TaCu5Au4 (C2/m)
functional: EAM (force field)
lowest zone-center optical phonon frequency (negative if imaginary): 50.53 cm-1

cubic InAuSb (F-43m, no. 216)
functional: SevenNet-0 (machine-learned potential)
lowest zone-center optical phonon frequency (negative if imaginary): 68.41 cm-1

trigonal Cs2La2OSe3 (P3m1, no. 156)
functional: PBEsol
lowest zone-center optical phonon frequency (negative if imaginary): 27.45 cm-1

monoclinic MnPtNi4 (C2/m, no. 12)
functional: MACE-MPA-0 (machine-learned potential)
lowest zone-center optical phonon frequency (negative if imaginary): 118.1 cm-1

tetragonal SrCu2GeTe4 (I-42m, no. 121)
functional: PBEsol
lowest zone-center optical phonon frequency (negative if imaginary): 17.74 cm-1

orthorhombic Mn2HfWO8 (Cmmm, no. 65)
functional: PBEsol
lowest zone-center optical phonon frequency (negative if imaginary): 58.95 cm-1

rhombohedral CaCu2Al (R-3m, no. 166)
functional: PBEsol
lowest zone-center optical phonon frequency (negative if imaginary): 115.8 cm-1

trigonal Co2CuAl3 (P3m1, no. 156)
functional: EAM (force field)
lowest zone-center optical phonon frequency (negative if imaginary): 64.43 cm-1

trigonal CoAu2CuSn4 (P3m1, no. 156)
functional: PET-OMat-S (machine-learned potential)
lowest zone-center optical phonon frequency (negative if imaginary): 46.04 cm-1

tetragonal Fe2PdNi9 (P4/mmm, no. 123)
functional: EAM (force field)
lowest zone-center optical phonon frequency (negative if imaginary): 100.2 cm-1

orthorhombic PbGa2Se2Te2 (Cccm, no. 66)
functional: PBEsol
lowest zone-center optical phonon frequency (negative if imaginary): 16.74 cm-1

C2H8Cl2N4S2Zn (P-1)
functional: MACE-MPA-0+D3(BJ) (machine-learned potential)
lowest zone-center optical phonon frequency (negative if imaginary): 34.25 cm-1

rhombohedral Al4Te2SeS (R3m, no. 160)
functional: HSE06+D3(BJ)
lowest zone-center optical phonon frequency (negative if imaginary): 26.66 cm-1

rhombohedral Co6Al (R-3, no. 148)
functional: PET-OMat-S (machine-learned potential)
lowest zone-center optical phonon frequency (negative if imaginary): -44.05 cm-1

tetragonal Ca2Au2STeF2 (P4mm, no. 99)
functional: r²SCAN+rVV10
lowest zone-center optical phonon frequency (negative if imaginary): -93.83 cm-1

hexagonal HfZr (P-6m2, no. 187), +3% biaxial strain in the (0001) plane, other dimensions held
functional: SevenNet-l3i5 (machine-learned potential)
lowest zone-center optical phonon frequency (negative if imaginary): 70.38 cm-1